Computed values

When a surface O atom (bonded to H and 3 Hf; 3.2 Å below the adsorbate-free surface's top heavy atom) beside reacted HI (split into I (on Hf) and H (on O)) on OH-terminated amorphous HfO2 (6.7 OH nm⁻²) (areal coverage of 0.84 per square nanometer) is calculated with HSE06 ΔSCF on r²SCAN+rVV10 geometries (remark: its lab check passed, but had no case like this; one small patch, and a learned potential made the glass; other products may be lower), the core-level O 1s binding energy (from the vacuum level of the adsorbate-free surface, calibrated to one measured line) is 536.70 eV and the core-level O 1s binding-energy shift (relative to the substrate's own line) is 2.35 eV.
When a surface O atom (bonded to H and Si, and to Hf of the adsorbate; level with the adsorbate-free surface's top heavy atom) beside the adsorbed product of the step O-HfCl3* + NH3 → O-HfCl2(NH2)* + HCl (earlier: HfCl4 binds at O-H and loses Cl as HCl) on low-cristobalite SiO2 (101) facet terminated by single silanols at 4.9/nm² (areal coverage of 0.61 per square nanometer) is calculated with HSE06 ΔSCF on r²SCAN+rVV10 geometries (remark: its lab check passed, but had no case like this; the product may have lower forms), the core-level O 1s binding energy (from the vacuum level of the adsorbate-free surface, calibrated to one measured line) is 539.56 eV and the core-level O 1s binding-energy shift (relative to the substrate's own line) is 1.61 eV.
When a surface O atom (bonded to 2 Al, and to O of the adsorbate; 2.0 Å below the adsorbate-free surface's top heavy atom) beside adsorbed atomic O on amorphous Al2O3 with 7.2 F per nm² (coverage 0.90 per nm²) is calculated with HSE06 ΔSCF on r²SCAN+rVV10 geometries (remark: its lab check passed, but had no case like this; one small patch, and a learned potential made the glass; the surface is metastable, as it has a lower form; a bond of the surface opens), the core-level O 1s binding energy (from the vacuum level of the adsorbate-free surface, calibrated to one measured line) is 539.69 eV and the core-level O 1s binding-energy shift (relative to the substrate's own line) is 1.98 eV.